formula  symmetry  system  theory  remark  result
anatase TiO2  I41/amd  Mg on Ti's site, charge -2  r2SCAN  -  4-atom average of the O net atomic charge (Bader) at 2.0 Å from the defect center -1.18 e; 2-atom average of the O net atomic charge (Bader) at 2.1 Å from the defect center -1.18 e; 4-atom average of the Ti net atomic charge (Bader) at 3.0 Å from the defect center 2.31 e; 4-atom average of the Ti net atomic charge (Bader) at 3.7 Å from the defect center 2.31 e; Bader charge on a single O atom at 3.9 Å from the defect centre -1.17 e
Cu(111)-supported Nb5 cluster  -  lowest heaped or upright form  r2SCAN+rVV10  -  shortest Nb-Nb internuclear distance in the cluster 2.50 Å; minimum distance to surface Cu atoms 2.57 Å; Q<sub>Bader</sub> of the cluster 1.55 e; cluster-projected net spin moment, Hirshfeld scheme 0.0 μ_B; cluster–substrate binding energy excluding the relaxation of the detached cluster (positive = bound) 9.68 eV
bimolecular gas-phase insertion step SiCl<sub>2</sub> + ScBr<sub>3</sub> → Sc(SiBrCl<sub>2</sub>)Br<sub>2</sub>  -  -  ωB97X-D3(BJ)  the bond is only partly broken in the product  r(Sc···Br) in the product (cleaved bond) 2.58 Å; residual Sc···Br Mayer bond order in the product after cleavage of that bond 0.65; Sc–Si internuclear separation for the product's new bond 2.63 Å; product Mayer bond order for the newly created Sc–Si bond 0.71; Si–Br internuclear separation for the product's new bond 2.49 Å; product Mayer bond order for the newly created Si–Br bond 0.64
amorphous InGaZnO4 (cooled at 270 K/ps)  -  O atom (neighbours Ga at 2.04 Å (which has 5 O), Zn at 2.10 Å (5 O), In at 2.25 Å (5 O), In at 2.29 Å (5 O); 3.76 Å from the defect) at an O vacancy holding one H (charge -1; as H on metal; the missing O was bonded to 2 In and 2 Zn; nearest metals Zn at 1.9 Å, In at 2.0 Å, In at 2.5 Å, Zn at 2.8 Å and In at 3.5 Å)  r2SCAN ΔSCF  not checked against measurements; a learned potential made the glass; metals trap two of the electrons, and in HSE06 such forms are almost never as stable as charge +1; includes a lasting rearrangement of the glass; without the cell's charged background, about 0.2 eV higher per unit of positive charge  O 1s XPS binding energy shift vs. the mean over O atoms in the defect-free film -0.66 eV
clean Mo(110)  -  Cl atom (in ClMoO; bonded to Mo, and to Mo of the surface) of reacted MoOCl4 (split into ClMoO (on Mo) and 3 × Cl (on Mo)), coverage 0.89 per nm²  RPBE ΔSCF on r2SCAN+rVV10 geometries  its lab check passed, but had no case like this; other products may be lower  E<sub>B</sub>(Cl 2p3/2) (E<sub>F</sub> = 0, calibrated to one experimental line) 198.89 eV
amorphous phase of In-Ga-Zn-O with 1:1:2 cation stoichiometry  -  In atom (bonded to 6 O; 3.89 Å from the defect) at an O vacancy (charge 0; the missing O was bonded to 2 In and 2 Zn; nearest metals Zn at 1.7 Å, In at 2.0 Å, In at 2.1 Å, Zn at 2.4 Å and In at 3.2 Å)  LAK on r2SCAN geometries  such values missed their lab check, which had only other elements; a learned potential made the glass  ¹¹⁵In quadrupolar coupling constant C_Q 215 MHz
gas-phase dissociative electron attachment e⁻ + Ir(thd)(CO) → Ir(thd)⁻ + CO  -  thd: 2,2,6,6-tetramethyl-3,5-heptanedionato  PBE0-D3(BJ)//ωB97X-D3(BJ)  not checked against measurements; a ground state's spin is unsure  thermochemical threshold at 0 K 2.64 eV
one V atom on defect-free freestanding single-layer 1H-MoS<sub>2</sub>  -  where it lands  r2SCAN+rVV10  -  net Bader charge of V 1.06 e; site-projected moment of V (Hirshfeld scheme) 3.12 μ_B; net spin magnetization 5 μ_B; shortest V–S interatomic distance 2.29 Å; shortest V–Mo interatomic distance 2.84 Å
O at the (11-21)[1-100] symmetric tilt grain boundary in hcp Ru  -  one solute atom per 0.84 nm²  PBEsol  the same calculation in r2SCAN missed its lab check  segregation energy at the most stable site, relative to an interstitial site in bulk Ru (negative = favorable segregation) -0.64 eV
a-SiO<sub>2</sub> (4.1 OH/nm²)  -  reaction O-H* + HfCp2Cl2 → O-Hf(C5H5)Cl2* + CpH (HfCp2Cl2 = dichlorobis(cyclopentadienyl)hafnium) at a full inhibitor layer of (dimethylamino)trimethylsilane (bound by SiMe3(NMe2) + H* → SiC3H9* + C2H7N; 2.8 per nm²), 1.45 nm² cell  r2SCAN+rVV10  not checked against measurements; a spectator ligand has slipped on or left its metal; one patch of a glass that a learned potential made; the slab has a lower form  final-state energy with products adsorbed, relative to reactants at infinite separation 2.96 eV
α-Al2O3  R-3c  In on Al's site, charge +1, spin 1/2, about C1 symmetry, nucleus: O with 4 Al at 1.89 to 2.10 Å, 2.39 Å from the atom with the most spin  PBEsol on HSE06 geometries  -  isotropic part of the ¹⁷O hyperfine tensor -19.3 MHz; axial component of the ¹⁷O hyperfine tensor, (A∥ − A<sub>iso</sub>)/2 -43.9 MHz; C<sub>Q</sub>(¹⁷O) -2.96 MHz; site spin magnetisation (Voronoi-cell integration) 0.277 electrons
CH<sub>2</sub>CH* fragmentation step giving CH<sub>2</sub>* + CH* on an Pt(111) slab  -  -  r2SCAN+rVV10//rev-vdW-DF2  the same calculation in rev-vdW-DF2 missed its lab check  energy barrier for the surface reaction from the adsorbed initial state 1.53 eV
dissociative attachment process e + SiHFClBr → Br + SiHFCl⁻ in the gas phase  -  -  CCSD(T)//ωB97X-D3(BJ)  not checked against measurements  thermochemical threshold at 0 K 2.04 eV
beta-Si3N4  P63/m  P on Si's site next to interstitial O, charge -1, atom: P with 1 O at 1.49 Å and 3 N at 1.66 to 1.69 Å, part of the defect  r2SCAN  -  P Bader charge q (ground state) 3.50 e
MgO in the rock-salt structure with Be occupying 4 of the 16 Mg sites in the cell  -  one quasi-random cell, (001) film at +1% biaxial strain, space group P1, pseudocubic axes a ≤ b, single domain at 0 K and fixed strain  r2SCAN+rVV10 with PBEsol's Born charges and ε∞  not checked against measurements; r2SCAN+rVV10 missed a lab check of how strain shifts anatase's soft mode; r2SCAN+rVV10 misses the rise in permittivity seen in real (Be,Mg)O films  change in out-of-plane polarization from 0 to 1 MV/cm, for the softer sign of the field 0.73 μC/cm2; stored energy density at an out-of-plane field of 1 MV/cm in the softer direction 0.37 J/cm³
rutile-structured TiO<sub>2</sub> with 1 magnesium substituted for titanium and 1 missing oxygen atom per 8 formula units  -  lowest arrangement found, (110) film clamped to the lattice of IrO2, space group P1, the ideal rutile cell's axes a ≤ b, single domain at 0 K and fixed strain  LDA  the same calculation in r2SCAN+rVV10 missed its lab check; functionals disagree on whether it's polar; for one orientation of the dopants; the cell is polar, so this may be a frozen ferroelectric's response; undoped rutile TiO2 comes out much too soft  out-of-plane dielectric constant between fields of ±1 MV/cm 61.8; out-of-plane induced polarization at 1 MV/cm (stiffer sense) 5.30 μC/cm2; stored energy density U (E = 1 MV/cm, out of plane, stiffer polarity) 2.61 J/cm³